Calculated properties

Formula; Symmetry; Case; Method; Result
Hf3Ti2S4Se6; -; nanosheet; DFT-PBEsol; electron affinity χ 5.33 eV
Ti4Ir3; P-1; -; DFT-PBEsol; average volume per atom 14.6 A^3/atom